Calculated properties

Compound, Symmetry, Case, Method, Remark, Isotropic component of the ¹⁷⁷Hf hyperfine tensor [MHz], ¹⁷⁷Hf anisotropic hyperfine parameter b (A∥ = a + 2b) [MHz]
HfO2, Pca21, "F on O's site next to La on Hf's site, charge -1, spin 1/2, on the O site with 3 Hf at a mean 2.10 Å, about C1 symmetry, nucleus: Hf with 6 O at 2.07 to 2.40 Å and 1 F at 2.15 Å, with the most spin", r2SCAN on HSE06 geometries, "hardly checked against measurements for such a metal; this charge is never the stable one; the electron may be partly the host's own; the orbital term is left out, and may be large; the isotropic part lacks core polarization", 4.39, 6.14